Simulation summary

Formula	Space group	Case	Method	Remark	Result
polar orthorhombic HfO2 (space group 29) with cation-site Al at 6.25% and compensating O vacancies on 1.56% of the O sublattice	-	fully relaxed (zero stress), one Hf30Al2O63 SQS realization, single ferroelectric domain, Voigt axes 1 ∥ long lattice vector and 3 ∥ P counted from fluorite	HSE06	not checked against measurements	e33 piezoelectric coefficient -1.20 C/m²; e31 piezoelectric coefficient -1.93 C/m²; e32 piezoelectric coefficient -1.39 C/m²; e15 piezoelectric coefficient -0.34 C/m²; e24 piezoelectric coefficient 0.76 C/m²
an O vacancy near the interface of amorphous Al2O3 on amorphous InGa3Zn2O8	-	0.7 Å into the amorphous Al2O3 from interface 1, total charge 0, reaction: the O vacancy + H2 → 2 H on its cations	r2SCAN + harmonic transition-state theory	one path at one site in one model; the reactants have a lower arrangement; only H's modes are counted; no tunnelling; not checked against measurements	factor by which the forward reaction is faster with hydrogen than with deuterium at 125 °C 2.2; factor by which the forward reaction is faster with hydrogen than with deuterium at 400 °C 2.0
a-SiO2 with a surface OH coverage of 4.1 per nm²	-	reaction [C4H10O2Si]H* + Hf(NMe2)4 → [C4H10O2Si]Hf(NMe2)3* + HNMe2 (Hf(NMe2)4 = tetrakis(dimethylamido)hafnium) at a full inhibitor layer of butyltrihydroxysilane (bound by Si(nBu)(OH)3 + H* → SiC4H11O2* + H2O; 2.8 per nm²), less one molecule per cell,, 1.45 nm² of surface per supercell	HSE06-D3(BJ)//r2SCAN+rVV10	not checked against measurements; one patch of a glass that a learned potential made; the slab has a lower form	energy of the adsorbed products relative to the separated reactants -2.46 eV; ΔE_rxn (separated reactants → separated products) -1.48 eV
amorphous In-Ga oxide (In:Ga = 1:5)	-	O atom (bonded to 1 In and 2 Ga; to 2 In and 2 Ga without the defect; 2.20 Å from the defect) at an O vacancy holding one H (charge -1; as H on metal; the missing O was bonded to 1 In and 3 Ga; nearest metals Ga at 1.5 Å, Ga at 2.1 Å, Ga at 2.1 Å, In at 2.3 Å and In at 3.5 Å)	HSE06 on r2SCAN geometries	such values missed their lab check; a learned potential made the glass; metals trap two of the electrons, and in HSE06 such forms are almost never as stable as charge +1	¹⁷O C_Q 3.18 MHz
gas-phase formation of RhCl(CO)2 and SiH2ClCH2CHCH2 from Rh(CH2CHCH2)(CO)2 and SiH2Cl2 via ligand exchange	-	-	ωB97X-D3(BJ)	-	entropy change at 298 K and 1 bar from the separated reactants to the singlet activated complex of step 1 of 2 -182.4 J/(mol K); zero-point part of the activation enthalpy with respect to the separated reactants in step 1 of the 2-step singlet mechanism 3.1 kJ mol⁻¹
Be–Ar pair (neutral atoms, isolated)	-	zero of energy at infinitely separated atoms, lowest electronic state obtained	scalar-relativistic PBE0	not checked against measurements	pair interaction energy at an interatomic distance of 2.2 Å 0.809 eV; pair interaction energy at an interatomic distance of 2.4 Å 0.519 eV; pair interaction energy at an interatomic distance of 2.6 Å 0.322 eV; pair interaction energy at an interatomic distance of 2.8 Å 0.191 eV; pair interaction energy at an interatomic distance of 3 Å 0.108 eV; pair interaction energy at an interatomic distance of 3.25 Å 0.048 eV
free-standing InSe monolayer with an N adatom	-	-	rev-vdW-DF2	the same atoms are lower as another defect; not checked against measurements	formation enthalpy of the neutral defect with respect to N2(g) 3.55 eV
reaction Ru(EtCp)(dmpd)* → Ru(cyclo[C(CHCH3)CHCHCHCH])(dmpd)* + H* on Ru(0001) precovered with 3.8 NH per nm²	-	1.59 nm² cell, dmpd: 2,4-dimethylpentadienyl	RPBE//rev-vdW-DF2	-	difference in gas-referenced transition-state energy between the covered and clean surfaces (covered − clean) 0.91 eV
rearrangement of the cyclic adsorbate CCCHCHCH to adsorbed CHCHCHCC on the silicon-terminated (011) facet of PtSi in the b < a < c setting	-	-	optB88-vdW//rev-vdW-DF2	the same calculation in rev-vdW-DF2 missed its lab check	activation energy from the adsorbed reactant 2.47 eV
the gas-phase reaction AlCl3 → AlCl2 + Cl	-	-	ωB97M(2)//PBE0-D3(BJ)	not checked against measurements	ΔHr(T = 298 K) 479.1 kJ mol⁻¹
the gas-phase reaction Al(CH3CH(CH3)O)(CH3)2 + cyclo[CH2SiH2CH2SiH2] → Al(CH2SiH2CH2SiH2OCH(CH3)2)(CH3)2	-	second reactant: a molecular model of a carbosilane ring of two Si; surface modeled: a low-k organosilicate	ωB97X-D3(BJ)	another of the model's groups binds in the highest saddle, which may lie too low	activation entropy ΔS‡ at 298 K and 1 bar for the singlet pathway from isolated reactants -214.2 J/(mol K); ΔZPVE from the separated reactants to the singlet TS 7.7 kJ mol⁻¹
gaseous TaCl(OH)	-	name: chloro(hydroxo)tantalum	binary-encounter-Bethe (BEB) theory on Hartree-Fock orbitals with an ωB97M-V threshold	not checked against measurements; Hartree-Fock's electronic state may differ from DFT's; a ground state's spin is unsure	50 eV total electron ionisation (EI) cross-section 9.92 Å²; 70 eV total electron ionisation (EI) cross-section 10.3 Å²; 100 eV total electron ionisation (EI) cross-section 9.88 Å²; 200 eV total electron ionisation (EI) cross-section 7.78 Å²; 500 eV total electron ionisation (EI) cross-section 4.56 Å²; 1000 eV total electron ionisation (EI) cross-section 2.77 Å²
dissociation of WSF4⁻ into WF4 and S⁻ in the gas phase	-	-	ωB97M-V//ωB97X-D3(BJ)	not checked against measurements	dissociation energy (T = 0 K) 4.96 eV
H-terminated Si(100)-(2×1), one H per dimer atom	-	etch step (*Si)2SiF2 + HF(g) → (*Si)SiF3 + *SiH (HF breaking the Si-Si back bond; once the site has reacted with 1 HF), periodic surface cell, 1.18 nm² in area	r2SCAN+rVV10	-	new Si–F bond length in the product 1.58 angstrom; new Si–H bond length in the product 1.49 angstrom
low-density non-crystalline InGaZnO4 (mass density 5.24 g/cm³)	-	O atom (bonded to 1 Ga and 3 Zn; to 1 Ga and 2 Zn without the defect; 2.58 Å from the defect) at an O vacancy holding two H (charge 0; as two H on metals; the missing O was bonded to 2 In and 2 Zn; nearest metals In at 1.9 Å, In at 2.2 Å, Zn at 2.3 Å, Zn at 2.3 Å and Ga at 3.4 Å)	r2SCAN	such values missed their lab check; a learned potential made the glass	¹⁷O C_Q 3.74 MHz; quadrupolar asymmetry parameter ηQ 0.50
step MoOCl4* + H* → MoOCl3* + HCl* on Mo(110) with a preadsorbed H coverage of 10.7 nm⁻²	-	slab area 1.12 × 10⁻¹⁴ cm² per cell	optB88-vdW//rev-vdW-DF2	the same calculation in rev-vdW-DF2 missed its lab check on clean surfaces' barriers; an adsorbed state may be short-lived; it may split as it lands; the layer rearranges into a higher form than its reference, and a lower one may exist; only an estimate, as no saddle converged	E_act vs. separately adsorbed reactants 2.04 eV
clean TiN(100)	-	reaction MoCl5 → MoCl4* + Cl* at a full inhibitor layer of 1-hexyne (bound by BuCCH → C6H9* + ½ H2; 5.6 per nm²), less one molecule per cell,, 1.78 nm² supercell, gas pressure 10 Pa	transition-state theory on optB88-vdW//r2SCAN+rVV10	not checked against measurements; from a constrained structure, not a true saddle; other bonds change too; the inhibitors move aside, over an unknown barrier; the top may be a constrained point on the way into the layer; with estimated vibrations	log10 kr (reverse reaction, kr in s⁻¹) at 400 °C -6.7
first transition state in the aqueous cleavage of the Si-Ge bond of Si(OSiH3)3-GeH3 (a cluster model of SiGe under its native oxide) by HF2⁻	-	3 further explicit waters, etchant at 1 mol/L, associative path; at this point: Si-F forms	ωB97M-V/SMD//B3LYP-D4	-	Wiberg bond index (WBI) for the Si-Ge bond to the departing group 0.89; net atomic charge of the silicon centre from intrinsic atomic orbitals 1.54 e; leaving-germanium IAO charge 0.17 e; Wiberg bond index of the forming Si–F bond 0.17
amorphous indium gallium zinc oxide with an atomic ratio of In:Ga:Zn = 5:1:6	-	O atom (bonded to 2 In and 1 Ga; 2.99 Å from the defect) at an O vacancy holding one H (charge -1; as H on metal; the missing O was bonded to 1 In, 1 Ga and 1 Zn; nearest metals In at 1.7 Å, In at 2.0 Å, In at 2.3 Å, Zn at 2.3 Å and Zn at 3.7 Å)	HSE06 on r2SCAN geometries	such values missed their lab check; a learned potential made the glass; the structure isn't a minimum in HSE06; metals trap two of the electrons, and in HSE06 such forms are almost never as stable as charge +1	¹⁷O C_Q -4.48 MHz
amorphous Ga2O3	-	O atom (bonded to 3 Ga; 3.06 Å from the defect) at interstitial H (charge -1; as a hydroxyl; nearest metals Ga at 2.4 Å, Ga at 2.4 Å, Ga at 2.8 Å, Ga at 3.2 Å and Ga at 3.4 Å)	r2SCAN	such values missed their lab check; a learned potential made the glass; metals trap two of the electrons, and in HSE06 such forms are almost never as stable as charge +1; includes a lasting rearrangement of the glass	¹⁷O C_Q 6.28 MHz; quadrupolar asymmetry parameter ηQ 0.24
amorphous InZnO_x (In/Zn = 1/3)	-	Zn atom (neighbours O at 1.91 and 1.94 Å; H at 1.67 and 1.70 Å; nearest metal Zn at 2.79 Å; 1.67 Å from the defect) at an O vacancy holding two H (charge +1; as two H on metals; the missing O was bonded to 4 Zn; nearest metals Zn at 1.7 Å, Zn at 2.0 Å, Zn at 2.5 Å, Zn at 3.2 Å and Zn at 3.5 Å)	r2SCAN	a learned potential made the glass; the structure isn't a minimum in HSE06; this form is never the stable one in HSE06	s-projected atomic spin population (PAW sphere) -0.001 electrons; np↑ − np↓ within the atomic PAW sphere 0.027 electrons; nd↑ − nd↓ in the atom's PAW sphere 0.030 electrons
orthorhombic HfSi2	Cmcm	Hf–Si vacancy pair	PBEsol	the same calculation in r2SCAN missed its lab check on diffusion in compounds	effective energy of formation of the defect at 300 °C, stoichiometric crystal 1.99 eV
CNH2/C49-TiSi2(021) (Si-terminated, a < c < b)	-	-	rev-vdW-DF2	-	adsorbate net charge from Bader charge analysis -1.84 e; work function change upon adsorption at one adsorbate per 1.36 nm² -0.61 eV; wavenumber of the stiffest harmonic adsorbate mode 3391 1/cm
a-Si3N4 surface bearing 4.3 NH2 groups and 4.3 NH groups per nm²	-	reaction W(CO)6 → WC6O6* (in which the surface's Si-N bond parts), 1.16 nm² of surface per supercell	ωB97M-V//r2SCAN+rVV10	not checked against measurements; its edge-sharing tetrahedra may be unusually reactive; one patch of a glass that a learned potential made; the slab has a lower form	energy of the adsorbed products relative to the separated reactants -0.91 eV